First-principles data

- dissociation of adsorbed CH3CH2OH into adsorbed CH2CH2OH and H on PF3-precovered Mo(110) (3.6 PF3 per nm²), A = 1.12 nm²: RPBE//rev-vdW-DF2 (remark: not checked against measurements) energy of reaction with all species adsorbed separately -0.15 eV
- bare Ge(001)-(2×1) surface, biaxial strain −3.0%, neutral Sb atom on Ge's site, surface supercell of 1.20 nm²: r2SCAN+rVV10 (remark: this method missed its lab check; the reference has a trapped carrier, so it depends on that one's depth) segregation energy to the 2nd atomic layer from the 9th (negative = energetically favored) -0.86 eV, segregation energy to the 3rd atomic layer from the 9th, between the dimer rows (negative = energetically favored) -0.50 eV, E(layer 3, under a dimer row) − E(layer 9) -0.52 eV, fourth-layer segregation energy between the dimer rows, referenced to the ninth layer, negative if favourable -0.43 eV, layer-9-to-layer-4 segregation energy, beneath-dimer-row position, negative values favour segregation -0.35 eV, sixth-layer segregation energy, referenced to the ninth layer, negative if favourable -0.22 eV
- gas-phase oxidative addition Ru(CH3)Cp(CO) + CH3CH2I → Ru(C2H5)(CH3)CpI(CO): PBE0-D3(BJ)//ωB97X-D3(BJ) (remark: the same calculation in ωB97M-V missed its lab check on activation energies; backside and radical paths weren't searched) 298 K activation enthalpy for the singlet channel measured from the separated-reactant asymptote 28.3 kJ mol⁻¹
- AlN(10-10) with each surface Al terminated by one F and each surface N by one H, etch step *AlF + *N + HF(g) + H2O(g) → *AlF-F + *N-H + H2O(g), where F is shared with Al (HF splitting its H-F bond over AlF and N, with H2O as the proton's relay), in-plane cell area of 0.93 nm²: rev-vdW-DF2//r2SCAN+rVV10 (remark: not checked against measurements) intrinsic activation barrier (referenced to the adsorbed reactants) 2.30 eV, transition-state energy relative to the separated reactants 1.19 eV, backward activation energy Ea,b (adsorbed products as reference) 0.26 eV
- silicon (Fd-3m, cubic), vacancy-type Frank partial with interstitial Cr at its core,, Burgers vector 1/3⟨111⟩, line along ⟨110⟩, fault plane (111), core structure: 5/7 ring, with every atom fourfold, one defect per 15.4 Å of line: r2SCAN meta-GGA dNN(Cr), bulk, q = +1 2.47 Å, q_Löwdin(Cr), bulk, defect charge +1 0.72 e, Hirshfeld magnetic moment of Cr in the bulk in charge state +1 3.52 Bohr magnetons
- the reaction Rh(EtCp)(cod)* → Rh(cyclo[CH2CH2CHCHCH2CHCHCH])(EtCp)* + H* on Rh(211) precovered with 7.9 NH per nm², 1.78 nm² cell, cod: 1,5-cyclooctadiene: harmonic transition-state theory on optB88-vdW//rev-vdW-DF2 (remark: the same calculation in rev-vdW-DF2 missed its lab check on clean surfaces' barriers; any barrier to entering the layer is left out; may be too fast, as any rise to the separated fragments isn't counted) log10 of the reactive sticking probability at 300 °C, assuming no blocking by the layer -4.2
- transition state in the aqueous cleavage of the Sn-N bond of SnF3-NHSn(OH)3 (a cluster model of the oxidised surface of a nitride of Sn) by water, 3 further explicit waters, in pure water, hydrolysis; at this point: Sn-N breaks: B3LYP-D4/C-PCM Sn–N_LG distance (LG: leaving group) 3.207 Å, magnitude of the imaginary frequency ν‡ 112 cm^-1
- monoclinic ZrO2 (P21/c), Mg on Zr's site next to interstitial H, charge 0, spin 1/2, about C1 symmetry, nucleus: O with 2 Zr at 2.08 to 2.12 Å and 1 O at 2.35 Å, with the most spin: HSE06 hybrid DFT (remark: this charge is never the stable one) ¹⁷O Fermi contact term -44.4 MHz, A_dip(¹⁷O) (A∥ = A_iso + 2A_dip) -110 MHz, ¹⁷O quadrupolar coupling constant CQ -12.7 MHz, asymmetry parameter of the electric-field-gradient (EFG) tensor 0.26, net unpaired spin inside the atomic Voronoi polyhedron 0.722 electrons, integrated s spin density inside the atomic PAW sphere 0.011 electrons